| Formula | Space group | System | Method | Remark | Result |
|---|---|---|---|---|---|
| tetragonal As2BiGa4P | I-4, No. 82 | -0.8% biaxial strain parallel to (110) | GFN1-xTB (tight binding) | without LO-TO splitting | top optical phonon 263 cm⁻¹ |
| tetragonal CdGeNa2S4 | I-4, No. 82 | - | MACE-MPA-0 (machine-learned potential) | - | bulk modulus 28 GPa |
| Cd3Zn3S2Se4 | P3m1 | +1.6% uniaxial strain along [1-100], other dimensions held | HSE06 | - | calculated smallest direct gap 1.731 eV; energy relative to the unstrained cell 1.663 meV/atom; uniaxial stress, positive in tension 1.324 GPa |
| hexagonal B4YZr | P6/mmm, No. 191 | - | HSE12 | - | bulk modulus 211 GPa |
| rhombohedral BaLi4P2 | R-3m, No. 166 | - | HSE06 | - | calculated band gap 1.4 eV |
| Hg4SSeTe2 | I-42m | -2.4% uniaxial strain along [110] | PBEsol | - | volume 30 Å³ per atom |
| LiBeZrAu | F-43m | - | PBEsol | - | Poisson's ratio (Hill average) 0.324; longitudinal speed of sound in a polycrystal 4.667 km/s; transverse speed of sound in a polycrystal 2.383 km/s; elastic Debye temperature 322.5 K |
| rhombohedral MoNbP3V | R3, No. 146 | +0.8% biaxial strain parallel to (0001) | PBEsol+DMFT | - | largest lasting moment of a d shell in the paramagnet 0.215 μB; largest instantaneous moment of a d shell 1.860 μB; mass enhancement of the quasiparticles 1.181 |
| rhombohedral AsGa4NP2 | R3m, No. 160 | - | LDA | - | volume 18 Å³ per atom |
| tetragonal Br5Cs2ITi | I4mm, No. 107 | -0.5% biaxial strain parallel to (110) | r2SCANh+SOC | - | volume 37 Å³ per atom |
| rhombohedral CdSe2Zn | R3m, No. 160 | +2% biaxial strain parallel to (0001) | PBEsol on HSE06 bands+SOC | doubtful | electron mobility at 300 K (mean over directions) 659.3 cm²/(V s); electron mobility at 300 K (in the strained plane, on average) 657.1 cm²/(V s); electron mobility at 300 K (normal to the strained plane) 663.7 cm²/(V s); hole mobility at 300 K (mean over directions) 37.24 cm²/(V s); hole mobility at 300 K (in the strained plane, on average) 37.82 cm²/(V s); hole mobility at 300 K (normal to the strained plane) 36.09 cm²/(V s) |
| Ag2CdSiSeTe3 | Cm | - | HSE06 | - | shortest distance from Si to its first shell of neighbours 2.301 Å; longest distance from Si to its first shell of neighbours 2.536 Å |